DFT results

ordered In0.75Al0.25As (space group P-43m, #215), Rh substitutional on In (RhIn), alloy with ordered site occupancies by r²SCAN+rVV10 (remark: this charge state isn't settled) => Bader charge of the Rh atom (defect charge 0) 0.01 e, Bader charge of the Rh atom (defect charge -1) 0.02 e
ordered Hf0.5Zr0.5O2 (space group P-1, #2), Rh substitutional on Zr (RhZr), alloy with ordered site occupancies by r2SCAN => Bader charge of the Rh atom (defect charge +2) 1.95 e, Bader charge of the Rh atom (defect charge +1) 1.82 e, Bader charge of the Rh atom (defect charge 0) 1.67 e, Bader charge of the Rh atom (defect charge -1) 1.40 e, Bader charge of the Rh atom (defect charge -3) 0.61 e, Bader charge of the Rh atom (defect charge -5) -0.14 e
WO3 (space group P21/c), Rh on W's site by r2SCAN => Bader charge of the Rh atom (defect charge +1) 2.06 e, Bader charge of the Rh atom (defect charge 0) 2.09 e, Bader charge of the Rh atom (defect charge -1) 1.99 e, Bader charge of the Rh atom (defect charge -2) 1.86 e, Bader charge of the Rh atom (defect charge -3) 1.72 e
C-type dysprosium oxide, rhodium on the dysprosium site, on the 8a site with 6 O neighbours at a mean 2.28 Å by r2SCAN => Bader charge of the Rh atom (defect charge -3) -0.01 e, Bader charge of the Rh atom (defect charge -4) -0.46 e